Simulation summary

According to DFT-r2SCAN, a free-standing (100) nanofilm (thickness 3.08 nm) of iridium (Ir) (Fm-3m) (16-monolayer film, J ∥ [011], 300 K) (remark: not checked against measurements) has a conductance per unit width in the ballistic limit (Fermi energy shifted by -0.2 eV) of 64.2 G₀/nm, a conductance per unit width in the ballistic limit (Fermi energy shifted by -0.1 eV) of 65.3 G₀/nm, a conductance per unit width in the ballistic limit (Fermi energy shifted by +0.1 eV) of 68.3 G₀/nm and a conductance per unit width in the ballistic limit (Fermi energy shifted by +0.2 eV) of 68.1 G₀/nm.
At the PBEsol on rescaled r²SCAN geometries level, a free-standing (10-10) nanofilm (thickness 0.7 nm) of elemental ruthenium (Ru) (P63/mmc) (6 atomic planes, Ru termination top and bottom with bulk-truncated d12 = 0.78 Å, ordered F adsorption on the top side, coverage 8.7 atoms/nm², 300 K, I ∥ [0001]) (remark: not checked against measurements; functionals differ widely on its moments) shows a conductance per unit width in the ballistic limit (Fermi energy shifted by -0.2 eV) of 8.87 G₀/nm, a conductance per unit width in the ballistic limit (Fermi energy shifted by -0.1 eV) of 8.79 G₀/nm, a conductance per unit width in the ballistic limit (Fermi energy shifted by +0.1 eV) of 8.36 G₀/nm and a conductance per unit width in the ballistic limit (Fermi energy shifted by +0.2 eV) of 7.51 G₀/nm.
At the PBEsol on rescaled r²SCAN geometries level, a free-standing (112) nanofilm (thickness 1.12 nm) of tantalum monoarsenide (TaAs) (I41md) (thickness: 10 atomic layers, surfaces: nonequivalent, top termination: Ta, temperature: 300 K, current direction: [1-10]) (remark: not checked against measurements; functionals differ widely on its moments) shows a ballistic electrical conductance per unit transverse length of 3.48 G₀/nm, a ballistic conductance per unit area of 0.241 ×10¹⁵ S/m², a (G_bal/A)/(G_bal/A)_bulk of 5.50 and a σ/σ_bulk in the constant relaxation time approximation with τ = τ_bulk of 1.81.
According to r²SCAN on rescaled PBEsol geometries, a free-standing (110) nanofilm (thickness 1 nm) of cobalt monoaluminide (CoAl) (Pm-3m) (5-monolayer film, J ∥ [1-10], 300 K) (remark: not checked against measurements) has a conductance per unit width in the ballistic limit (Fermi energy shifted by -0.2 eV) of 7.54 G₀/nm, a conductance per unit width in the ballistic limit (Fermi energy shifted by -0.1 eV) of 7.69 G₀/nm, a conductance per unit width in the ballistic limit (Fermi energy shifted by +0.1 eV) of 5.01 G₀/nm and a conductance per unit width in the ballistic limit (Fermi energy shifted by +0.2 eV) of 5.49 G₀/nm.
According to PBEsol on rescaled r²SCAN geometries, a free-standing (100) nanofilm (thickness 0.66 nm) of cobalt monosilicide (CoSi) (P213) (ordered adsorption of 5.2 O atoms per nm² on the upper surface of a film 12 atomic layers thick, both surfaces ending in Co/Si and cut 0.87 Å above the next Co/Si layer, current flow at 300 K along the in-plane <100> direction that conducts less) (remark: not checked against measurements) has a ballistic electrical conductance per unit transverse length of 2.50 G₀/nm, a ballistic conductance per unit area of 0.295 ×10¹⁵ S/m², a (G_bal/A)/(G_bal/A)_bulk of 3.90, a σ/σ_bulk in the constant relaxation time approximation with τ = τ_bulk of 2.64 and a majority-spin fraction of the ballistic conductance of 60 %.
At the DFT-r2SCAN level, a free-standing (100) nanofilm (thickness 1.04 nm) of rhodium aluminide (RhAl) (Pm-3m) (7 atomic layers thick, Al-terminated top and bottom, current in the [011] direction at 300 K) (remark: not checked against measurements; the relaxation wasn't fully converged; magnetic here, unlike the bulk, perhaps spuriously; functionals differ widely on its moments) shows a ballistic electrical conductance per unit transverse length of 9.26 G₀/nm, a ballistic conductance per unit area of 0.688 ×10¹⁵ S/m², a (G_bal/A)/(G_bal/A)_bulk of 1.67, a σ/σ_bulk in the constant relaxation time approximation with τ = τ_bulk of 1.20 and a majority-spin fraction of the ballistic conductance of 77 %.
At the PBEsol + non-self-consistent spin-orbit coupling on rescaled r²SCAN geometries level, a free-standing 0.48 nm thick (100) film of W (Im-3m) (3 atomic layers, 300 K, current along [001]) (remark: not checked against measurements; functionals differ widely on its moments; run without spin, though it may be magnetic) shows a conductance per unit width in the ballistic limit (Fermi energy shifted by -0.2 eV) of 8.76 G₀/nm, a conductance per unit width in the ballistic limit (Fermi energy shifted by -0.1 eV) of 9.00 G₀/nm, a conductance per unit width in the ballistic limit (Fermi energy shifted by +0.1 eV) of 9.72 G₀/nm and a conductance per unit width in the ballistic limit (Fermi energy shifted by +0.2 eV) of 9.67 G₀/nm.
At the PBEsol on rescaled r²SCAN geometries level, a free-standing 0.68 nm thick (110) film of WSi2 (I4/mmm) (3 atomic layers, 300 K, current along [1-1-1]) (remark: not checked against measurements) shows a ballistic electrical conductance per unit transverse length of 7.38 G₀/nm, a ballistic conductance per unit area of 0.840 ×10¹⁵ S/m², a (G_bal/A)/(G_bal/A)_bulk of 5.01 and a σ/σ_bulk in the constant relaxation time approximation with τ = τ_bulk of 2.58.
According to PBEsol + non-self-consistent spin-orbit coupling on rescaled r²SCAN geometries, a free-standing (111) nanofilm (thickness 0.78 nm) of ruthenium monoaluminide (RuAl) (Pm-3m) (9 atomic layers thick, Al-terminated top and bottom, current in the [10-1] direction at 300 K) (remark: not checked against measurements) has a conductance per unit width in the ballistic limit (Fermi energy shifted by -0.2 eV) of 7.42 G₀/nm, a conductance per unit width in the ballistic limit (Fermi energy shifted by -0.1 eV) of 6.33 G₀/nm, a conductance per unit width in the ballistic limit (Fermi energy shifted by +0.1 eV) of 5.16 G₀/nm and a conductance per unit width in the ballistic limit (Fermi energy shifted by +0.2 eV) of 5.80 G₀/nm.
At the RPBE on rescaled r²SCAN geometries level, a free-standing 1.12 nm thick (10-10) film of Pd2Si (P-62m) (14 atomic layers, both faces Pd-terminated and cut 0.34 Å above the next Si layer, 300 K, current along [1-210]) (remark: not checked against measurements) shows a conductance per unit width in the ballistic limit (Fermi energy shifted by -0.2 eV) of 5.37 G₀/nm, a conductance per unit width in the ballistic limit (Fermi energy shifted by -0.1 eV) of 4.16 G₀/nm, a conductance per unit width in the ballistic limit (Fermi energy shifted by +0.1 eV) of 5.35 G₀/nm and a conductance per unit width in the ballistic limit (Fermi energy shifted by +0.2 eV) of 5.54 G₀/nm.
At the DFT-r2SCAN level, a free-standing (110) nanofilm (thickness 1.17 nm) of gold (Au) (Fm-3m) (8-monolayer film, J ∥ [1-10], 300 K) (remark: not checked against measurements) shows a ballistic electrical conductance per unit transverse length of 13.9 G₀/nm, a ballistic conductance per unit area of 0.924 ×10¹⁵ S/m², a (G_bal/A)/(G_bal/A)_bulk of 1.02 and a σ/σ_bulk in the constant relaxation time approximation with τ = τ_bulk of 0.947.
According to PBEsol on rescaled r²SCAN geometries, a free-standing (110) nanofilm (thickness 0.72 nm) of scandium trialuminide (Al3Sc) (Pm-3m) (5 atomic layers thick, Al-terminated top and bottom, current in the [1-10] direction at 300 K) (remark: not checked against measurements) has a ballistic electrical conductance per unit transverse length of 6.13 G₀/nm, a ballistic conductance per unit area of 0.659 ×10¹⁵ S/m², a (G_bal/A)/(G_bal/A)_bulk of 1.14 and a σ/σ_bulk in the constant relaxation time approximation with τ = τ_bulk of 0.789.
According to PBEsol on rescaled r²SCAN geometries, a free-standing (111) nanofilm (thickness 1.1 nm) of elemental rhodium (Rh) (Fm-3m) (5-monolayer film, J ∥ [1-21], 300 K) (remark: not checked against measurements; functionals differ widely on its moments) has a conductance per unit width in the ballistic limit (Fermi energy shifted by -0.2 eV) of 27.1 G₀/nm, a conductance per unit width in the ballistic limit (Fermi energy shifted by -0.1 eV) of 26.2 G₀/nm, a conductance per unit width in the ballistic limit (Fermi energy shifted by +0.1 eV) of 25.4 G₀/nm and a conductance per unit width in the ballistic limit (Fermi energy shifted by +0.2 eV) of 25.2 G₀/nm.
According to RPBE on rescaled r²SCAN geometries, a free-standing 1.41 nm thick (110) film of Nb (Im-3m) (6 atomic layers, 300 K, current along [001]) (remark: not checked against measurements) has a ballistic electrical conductance per unit transverse length of 29.5 G₀/nm, a ballistic conductance per unit area of 1.61 ×10¹⁵ S/m², a (G_bal/A)/(G_bal/A)_bulk of 0.851 and a σ/σ_bulk in the constant relaxation time approximation with τ = τ_bulk of 0.776.
According to PBEsol on rescaled r²SCAN geometries, a free-standing (110) nanofilm (thickness 0.45 nm) of titanium(III) nitride (TiN) (Fm-3m) (3-monolayer film, J ∥ [1-10], 300 K) (remark: not checked against measurements) has a ballistic electrical conductance per unit transverse length of 5.49 G₀/nm, a ballistic conductance per unit area of 0.954 ×10¹⁵ S/m², a (G_bal/A)/(G_bal/A)_bulk of 0.752 and a σ/σ_bulk in the constant relaxation time approximation with τ = τ_bulk of 0.462.
At the PBEsol on rescaled r²SCAN geometries level, a free-standing (111) nanofilm (thickness 1.69 nm) of intermetallic PtAl (P213) (asymmetric slab of 24 atomic layers, Pt-terminated top surface cut 0.87 Å above the next Al layer, T = 300 K, transport along [10-1]) (remark: not checked against measurements) shows a conductance per unit width in the ballistic limit (Fermi energy shifted by -0.2 eV) of 4.42 G₀/nm, a conductance per unit width in the ballistic limit (Fermi energy shifted by -0.1 eV) of 5.13 G₀/nm, a conductance per unit width in the ballistic limit (Fermi energy shifted by +0.1 eV) of 4.01 G₀/nm and a conductance per unit width in the ballistic limit (Fermi energy shifted by +0.2 eV) of 3.77 G₀/nm.